one-shot HSE06 on r²SCAN+rVV10 orbitals and geometries predicts that a free-standing (001) film of 6 cation layers cut from monoclinic (P21/c) ZrO2 (2×1 cell, bare, doped with 1 Ta for Zr and 1 N for O per 54 Å² cell, dopants in the middle layers) (remark: not checked against measurements) has a Ta solution energy with monoclinic TaON as source and monoclinic ZrO2 as sink of 0.575 eV per Ta.